DFT results

[PBEsol on r²SCAN+rVV10 geometries] Zr-doped SrTiO3 perovskite (7 Zr replacing Ti per 8 f.u.), one quasi-random atomic arrangement, vanishing stress tensor, symmetry P-1, pseudo-cubic axes a, b, c from shortest to longest (remark: this method missed its lab check): ε_∞ along a = 4.82, high-frequency dielectric constant along b = 4.84, optical dielectric constant along the c axis = 4.86
[DFT (LDA)] rutile TiO2 with 2 Al_Ti and 1 V_O per 8-f.u. cell, lowest-energy config. found, (110) film strained to match SnO2, s.g. P1, ideal rutile axes a ≤ b (remark: the same calculation in PBEsol on the r2SCAN+rVV10 structure missed its lab check): ε_∞ along a = 5.20, high-frequency dielectric constant along b = 5.46, optical dielectric constant along the c axis = 5.88
[DFT (LDA)] RP-structured Sr3Ti2O7, (001) film clamped to the lattice of SrVO3, space group Ccce, the ideal Ruddlesden-Popper cell's axes a ≤ b (remark: the same calculation in PBEsol on the r2SCAN+rVV10 structure missed its lab check): ε_∞ along a = 5.61, high-frequency dielectric constant along b = 5.61, optical dielectric constant along the c axis = 5.23
[DFT-PBEsol] Y-doped, O-deficient anatase TiO2 (4 Y_Ti + 2 V_O in 8 f.u.), minimum-energy configuration among those examined, no residual stress, sp. gr. C2/c, anatase parent-cell axes (a ≤ b) (remark: the same calculation in PBEsol on the r2SCAN+rVV10 structure missed its lab check; the anatase cell is probably only metastable; the anatase cell is partly reconstructed): ε_∞ along a = 4.19, high-frequency dielectric constant along b = 4.22, optical dielectric constant along the c axis = 4.29
[DFT-PBEsol] Ba-doped SrTiO3 perovskite (1 Ba replacing Sr per 4 f.u.), (111) film at 0% biaxial strain, space group Pm, pseudocubic axes a ≤ b ≤ c (remark: the same calculation in PBEsol on the r2SCAN+rVV10 structure missed its lab check; for one orientation of the dopants): ε_∞ along a = 6.17, high-frequency dielectric constant along b = 6.09, optical dielectric constant along the c axis = 6.09
[PBEsol on r²SCAN+rVV10 geometries] Ruddlesden-Popper Ca3Zr2O7, (001) film at +2% biaxial strain, space group Cmc21, the ideal Ruddlesden-Popper cell's axes a ≤ b (remark: this method missed its lab check): ε_∞ along a = 4.40, high-frequency dielectric constant along b = 4.40, optical dielectric constant along the c axis = 4.27
[DFT (LDA)] rutile TiO2 with 2 Al_Ti and 1 V_O per 16-f.u. cell, lowest arrangement found, (110) film at 0% biaxial strain, space group Fmm2, the ideal rutile cell's axes a ≤ b (remark: the same calculation in PBEsol on the r2SCAN+rVV10 structure missed its lab check; for one orientation of the dopants): ε_∞ along a = 6.27, high-frequency dielectric constant along b = 6.27, optical dielectric constant along the c axis = 7.71
[PBEsol on r²SCAN+rVV10 geometries] rutile TiO2 with 1 Ba_Ti and 1 V_O per 8-f.u. cell, lowest-energy arrangement identified, zero stress, space group Cm (No. 8), axes of the ideal rutile cell with a ≤ b (remark: this method missed its lab check; the rutile cell is partly reconstructed): ε_∞ along a = 5.24, high-frequency dielectric constant along b = 5.24, optical dielectric constant along the c axis = 5.74
[DFT (LDA)] coherent rutile TiO2/GeO2 multilayer with periodic (001) stacking, period: 2 + 2 cation planes, stress: 0, space group: P-421m, axes: ideal rutile, a ≤ b (remark: the same calculation in PBEsol on the r2SCAN+rVV10 structure missed its lab check): ε_∞ along a = 5.90, high-frequency dielectric constant along b = 5.90, optical dielectric constant along the c axis = 6.61
[r²SCAN+rVV10] (Al + F)-doped rutile TiO2 (8-f.u. cell, 1 Ti replaced with Al, 1 O replaced with F), most energetically favorable configuration examined, (110) film with -2% biaxial misfit strain, symmetry Cm, ideal rutile parent-cell axes a ≤ b (remark: not checked against measurements; from finite fields, so perhaps 2-3% low): ε_∞ along a = 5.39, high-frequency dielectric constant along b = 5.39, optical dielectric constant along the c axis = 6.29
[PBEsol on r²SCAN+rVV10 geometries] Ruddlesden-Popper Ba2ZrO4, (001) film at 0% biaxial strain, space group I4/mmm, the ideal Ruddlesden-Popper cell's axes a ≤ b (remark: this method missed its lab check; functionals give different space groups): ε_∞ along a = 4.51, high-frequency dielectric constant along b = 4.51, optical dielectric constant along the c axis = 4.64
[DFT-PBEsol] rutile-type TiO2 with 3 Ce substituted for Ti per 8 formula units, single SQS, zero stress, space group C2, ideal rutile axes with a ≤ b (remark: the same calculation in PBEsol on the r2SCAN+rVV10 structure missed its lab check): ε_∞ along a = 6.03, high-frequency dielectric constant along b = 6.03, optical dielectric constant along the c axis = 7.55
[DFT-PBEsol] SrTiO3-based perovskite alloy with 1 La on the Sr sublattice and 1 Al on the Ti sublattice per 4 formula units, lowest arrangement found, (001) film clamped to the lattice of SrMoO3, space group P1, pseudocubic axes a ≤ b (remark: the same calculation in PBEsol on the r2SCAN+rVV10 structure missed its lab check; for one orientation of the dopants): ε_∞ along a = 5.52, high-frequency dielectric constant along b = 5.55, optical dielectric constant along the c axis = 5.65
[PBEsol on r²SCAN+rVV10 geometries] a (110) superlattice of rock-salt MgO and BeO, 3 and 1 cation planes in turn, stress-free, space group Pm, pseudocubic axes a ≤ b (remark: this method missed its lab check): ε_∞ along a = 3.14, high-frequency dielectric constant along b = 3.14, optical dielectric constant along the c axis = 3.16
[PBEsol on r²SCAN+rVV10 geometries] anatase TiO2 with 1 Hf for Ti in 8 formula units, (101) film at +2% biaxial strain, space group P1, the ideal anatase cell's axes (remark: this method missed its lab check): ε_∞ along a = 6.63, high-frequency dielectric constant along b = 6.27, optical dielectric constant along the c axis = 5.90
[DFT-PBEsol] RP-structured Sr2TiO4, (001) film, +0.5% epitaxial strain, I4/mmm phase, ideal RP cell axes, a ≤ b (remark: the same calculation in PBEsol on the r2SCAN+rVV10 structure missed its lab check): ε_∞ along a = 5.11, high-frequency dielectric constant along b = 5.11, optical dielectric constant along the c axis = 4.84
[PBEsol on r²SCAN+rVV10 geometries] Ca-doped BaTiO3 perovskite (1 Ca replacing Ba per 8 f.u.), fully relaxed, R3m, pseudocubic setting, a ≤ b ≤ c (remark: this method missed its lab check; functionals give different space groups): ε_∞ along a = 5.97, high-frequency dielectric constant along b = 5.97, optical dielectric constant along the c axis = 5.97
[PBEsol on r²SCAN+rVV10 geometries] rutile TiO2, (110) film at -0.5% biaxial strain, space group Imma, the ideal rutile cell's axes a ≤ b (remark: this method missed its lab check; its symmetry isn't settled): ε_∞ along a = 7.37, high-frequency dielectric constant along b = 7.37, optical dielectric constant along the c axis = 8.80
[PBEsol on r²SCAN+rVV10 geometries] rutile-type TiO2 with 1 Ge substituted for Ti per 8 formula units, stress-free, space group C2/m, the ideal rutile cell's axes a ≤ b (remark: this method missed its lab check): ε_∞ along a = 6.88, high-frequency dielectric constant along b = 6.88, optical dielectric constant along the c axis = 8.20
[DFT-PBEsol] RP-structured Ba3Ti2O7, (001) film at 0% biaxial strain, space group Fmm2, the ideal Ruddlesden-Popper cell's axes a ≤ b (remark: the same calculation in PBEsol on the r2SCAN+rVV10 structure missed its lab check): ε_∞ along a = 5.53, high-frequency dielectric constant along b = 5.53, optical dielectric constant along the c axis = 5.42
[PBEsol on r²SCAN+rVV10 geometries] rocksalt MgO/BeO (110) superlattice, 7 and 1 cation planes in turn, stress-free, space group Pm, pseudocubic axes a ≤ b (remark: this method missed its lab check): ε_∞ along a = 3.15, high-frequency dielectric constant along b = 3.15, optical dielectric constant along the c axis = 3.16
[r²SCAN+rVV10] coherent rutile TiO2/SnO2 multilayer with periodic (001) stacking, period: 2 + 2 cation planes, stress: 0, space group: P-421m, axes: ideal rutile, a ≤ b (remark: not checked against measurements; from finite fields, so perhaps 2-3% low): ε_∞ along a = 4.98, high-frequency dielectric constant along b = 4.98, optical dielectric constant along the c axis = 5.61
[DFT-PBEsol] rutile TiO2 with 2 Sc_Ti and 1 V_O per 8-f.u. cell, lowest-energy configuration found, (101) film coherently strained to IrO2, space group P1, ideal rutile axes (remark: the same calculation in PBEsol on the r2SCAN+rVV10 structure missed its lab check): ε_∞ along a = 5.95, high-frequency dielectric constant along b = 5.74, optical dielectric constant along the c axis = 6.47
[DFT (LDA)] SrTiO3 (perovskite), film orientation: (111), biaxial strain: -2%, SG: P-1, axes: pseudocubic, a ≤ b ≤ c (remark: the same calculation in PBEsol on the r2SCAN+rVV10 structure missed its lab check): ε_∞ along a = 6.30, high-frequency dielectric constant along b = 6.32, optical dielectric constant along the c axis = 6.30